Calculated properties

* low-cristobalite SiO2(101) (single-silanol coverage: 4.9 nm⁻²), band of the Hf-O stretch of OH bonded to Hf (mixed with the bend of OH bonded to Hf; the 2nd highest in wavenumber of 3 such; one mode per cell) at the reacting site after the step O-HfCl(OH)2* + H2O → O-Hf(OH)3* + HCl (earlier: HfCl4 binds at O-H and loses Cl as HCl, then H2O replaces the grafted group's Cl with OH, releasing HCl (twice)), 1.6 nm² cell: r2SCAN+rVV10 (remark: not checked against measurements; the product may have lower forms) out-of-plane IR intensity per cell 0.3 km/mol
* hydroxylated monoclinic HfO2(-111), with 2.3 terminal OH and 2.3 bridging OH per nm², band of the O-H stretch of OH bonded to Hf (one mode per cell) at the reacting site before the step O-H* + AlEt3 → O-AlEt2* + C2H6, 1.3 nm² cell: rev-vdW-DF2 (remark: not checked against measurements) out-of-plane IR intensity per cell 12 km/mol
* fluorinated monoclinic ZrO2(-111), with 18.0 F per nm², band of the Zr-F stretch of F bonded to two Zr (mixed with the antisymmetric Zr-F stretch of F bonded to three Zr; the lower in wavenumber of 2 such; 3 modes per cell), 1.3 nm² cell: r2SCAN+rVV10 (remark: not checked against measurements; less sure, as it couples to atoms that were held) out-of-plane IR intensity per cell 3.0 km/mol
* hydroxylated hexagonal La2O3(0001) surface with 10.0 OH/nm², band of the Hf-O stretch of O bonded to Hf and three La (mixed with the skeletal bend at La bonded to eight O; one mode per cell) at the reacting site after the step O-HfCl3* + H2O → O-HfCl2(OH)* + HCl (earlier: HfCl4 binds at O-H and loses Cl as HCl), 1.2 nm² cell: DFT-PBEsol (remark: not checked against measurements; one of several forms of this termination; the product may have lower forms) out-of-plane IR intensity per cell 4.1 km/mol
* bare Ru(0001), band of the rock of CH3 bonded to C (mixed with the Ru-O stretch of O bonded to C and Ru; skeletal bend at C bonded to two C, O and Ru; the lower in wavenumber of 2 such; one mode per cell) at the reacting site after the step Cu(acac)2 → Cu(acac)* + acac*, 1.0 nm² cell: r2SCAN+rVV10 (remark: not checked against measurements; the product may have lower forms) out-of-plane IR intensity per cell 0.9 km/mol
* (2×1)-reconstructed Si(100) surface with each dimer atom capped by a single H, band of the skeletal bend at Si bonded to C, two O and Si (mixed with the motion of the slab's own bonds; the 3rd highest in wavenumber of 3 such; one mode per cell) at the reacting site after the step Si-H* + SiPh(OMe)3 → Si-SiPh(OMe)2* + MeOH, 1.2 nm² cell: r2SCAN+rVV10 (remark: not checked against measurements; the product may have lower forms; less sure, as it couples to atoms that were held) out-of-plane IR intensity per cell 0.5 km/mol
* amorphous InGaZnO4 surface with 6.9 OH groups per nm², band of the bend of OH bonded to Ga (mixed with the bend of OH bonded to two Zn; one mode per cell) at the reacting site before the step O-H* + O-SiH2(NEt2)* → (O)2SiH2* + HNEt2 (earlier: SiH2(NEt2)2 binds at O-H and loses NEt2 as HNEt2), 1.2 nm² cell: DFT-PBEsol (remark: not checked against measurements; one small patch, and a learned potential made the glass) out-of-plane IR intensity per cell 4.1 km/mol
* bare (111)-oriented Ir, band of the skeletal bend at N bonded to two C and two Ir (mixed with the rock of CH3 bonded to N; the highest in wavenumber of 3 such; one mode per cell) at the reacting site before the step SiMe3* → SiMe2* + Me* (earlier: SiMe3(NMe2) dissociates at its bond to NMe2), 1.0 nm² cell: DFT-PBEsol (remark: not checked against measurements) out-of-plane IR intensity per cell 0.1 km/mol
* otherwise Cl-covered Ge(001)-2×1, band of the rock of SiH3 bonded to Ge (2 modes per cell) at the reacting site after the step SiH4(g) → SiH3* + H* (at the two atoms of one dimer (bare Ge and bare Ge)), 2.6 nm² cell: rev-vdW-DF2 (remark: not checked against measurements; the product may have lower forms) out-of-plane IR intensity per cell 0.8 km/mol
* bare (110)-oriented Mo, band of the rock of CH2 bonded to C and Zn (one mode per cell) at the reacting site after the step ZnEt2 → ZnEt* + Et*, 1.1 nm² cell: r2SCAN+rVV10 (remark: not checked against measurements; the product may have lower forms) out-of-plane IR intensity per cell 1.6 km/mol
* β-Si3N4(0001) with surface densities of 6.0 nm⁻² for NH2 and 6.0 nm⁻² for NH, band of the symmetric Si-O stretch of O bonded to C and Si (mixed with the Si-C stretch of CH2 bonded to C and Si; skeletal bend at Si bonded to C, N and two O; the higher in wavenumber of 2 such; one mode per cell) at the reacting site after the step N-H* + Si(nPr)(OMe)3 → N-Si(nPr)(OMe)2* + MeOH, 1.5 nm² cell: DFT-PBEsol (remark: not checked against measurements; the product may have lower forms) out-of-plane IR intensity per cell 0.9 km/mol
* Si0.5Ge0.5(100), with OH on each dimer's Si and H on its Ge, on alternate sides of the row, band of the bend of GeH bonded to Ge and two Si (2 modes per cell) at the reacting site before the step O-H* + SiMe3(NMe2) → O-SiMe3* + HNMe2, 1.2 nm² cell: r2SCAN+rVV10 (remark: not checked against measurements; one random arrangement of the alloy) out-of-plane IR intensity per cell 0.7 km/mol